DFT results

a free-standing Hf$_{0.5}$Zr$_{0.5}$O$_{2}$ slab (parent phase: monoclinic P21/c, orientation: ($\bar{1}$11), cation layers: 6) (Hf and Zr in alternate planes, with 2 H2O taken up on each face, doped with 2 N for O and 1 O vacancy per 44 Å² cell, dopants in the middle layers) was studied in PBEsol on r2SCAN+rVV10 geometries (remark: not checked against measurements; sensitive to the arrangement of H; its sign can depend on which middle layer the dopants took), where its doping-induced change in the vacuum-level step (face with the higher undoped vacuum level minus face with the lower) equals 0.23 eV. Within PBEsol on r2SCAN+rVV10 geometries, a freestanding (001)-oriented Hf$_{0.5}$Zr$_{0.5}$O$_{2}$ thin film 6 cation layers thick, cut from the ferroelectric orthorhombic Pca2_1 phase (P along c, Hf and Zr in alternate planes, 1×2 periodicity, 2 OH⁻ on the positive polar surface and 2 H⁺ on the negative polar surface, doping 1 Mg_Hf and 1 V_O per 53 Å², dopant sites in the central layers) (remark: not checked against measurements; the doped film is only metastable; includes a rearrangement of a face; sensitive to the arrangement of H; its sign can depend on which middle layer the dopants took) is found to have a change in the vacuum level difference across the slab relative to the undoped slab (positively polarised face minus negatively polarised face) of -0.38 eV.